First-principles data

## ordered In$_{0.75}$Ga$_{0.25}$Se$_{0.5}$S$_{0.5}$ (space group P3m1, no. 156), Sn substituting for In (site 4 of 6), 1 out of 18
DD-r²SCANH results
calculated widest gap in the density of states around E$_{F}$: 0.880 eV
maximum atom-resolved spin moment: 0.142 Bohr magnetons

## In2Ga2Al3N7 (space group R3m), B substituting for Ga (site 1 of 2), 1 in 6
r²SCAN0+SOC results
calculated widest gap in the density of states around E$_{F}$: 2.912 eV
calculated gap between the highest occupied and lowest unoccupied levels: 2.912 eV

## orthorhombic InLaO$_{3}$, Hf substituting for In, 1 out of 8
DFT-PBEsol results
calculated widest gap in the density of states around E$_{F}$: 2.960 eV
calculated gap between the highest occupied and lowest unoccupied levels: 0.000 eV

## BiRhS (space group P2$_{1}$3, no. 198), Pb substituting for Bi, 1 out of 8
DFT-r2SCAN results
calculated widest gap in the density of states around E$_{F}$: 0.424 eV
calculated gap between the highest occupied and lowest unoccupied levels: 0.000 eV